r²SCAN+D3(BJ) gives Ca2GaAl (R3m) a ΔHf of -0.33 eV per atom.

r2SCAN gives PbSnBe2P4 (I-4, No. 82) a ΔHf of -0.19 eV per atom.

WC predicts that ZnRhMg (Imma, No. 74) has a ΔHf of -0.45 eV per atom.

BEEF-vdW predicts that ZnAuCuGeSe4 (I-4, No. 82) has a ΔHf of -0.27 eV per atom.

PBEsol predicts that Al2In2N3As (Pmm2, No. 25) has a ΔHf of -0.40 eV per atom.

HSE06 gives ordered GaP0.125As0.625Sb0.25 (R3m, No. 160) (remark: doubtful: it includes the strain energy of another functional's geometry) a ΔHf of -0.38 eV per atom.

PBEsol gives scheelite-type MoSrO4 (I41/a, No. 88) a ΔHf of -2.64 eV per atom. In experiments on it, the formation enthalpy is -371.3 kcal/mol (298 K).

PET-MAD-S 1.6 (machine-learned potential) gives GaCdPdBa (R3m, No. 160) a ΔHf of -0.52 eV per atom.

PET-OMAD-S (machine-learned potential) predicts that Ag2GaBSe4 (I-4) has a ΔHf of -0.24 eV per atom.

HSE06 predicts that ReLiCl6 (C2/m, No. 12) (remark: doubtful: it includes the strain energy of another functional's geometry) has a ΔHf of -0.94 eV per atom.

TPSS gives W5Ag (Cmmm) (remark: doubtful: it includes the strain energy of another functional's geometry) a ΔHf of 0.47 eV per atom.

PBEsol predicts that Al4PN3 (P-43m, No. 215) has a ΔHf of -0.96 eV per atom.

optB88-vdW gives Ag4TeSe5 (I4/m) (remark: doubtful: it includes the strain energy of another functional's geometry) a ΔHf of -0.02 eV per atom.

HSE06 gives VZr2HfN4 (I4/mmm, No. 139) (remark: not the ground state; doubtful: it includes the strain energy of another functional's geometry) a ΔHf of -1.73 eV per atom.

HSE06 gives NbNi2In (Fm-3m) a ΔHf of -0.23 eV per atom.

rev-vdW-DF2 predicts that In4AlSb3As2 (Imm2) (remark: doubtful: it includes the strain energy of another functional's geometry) has a ΔHf of -0.12 eV per atom.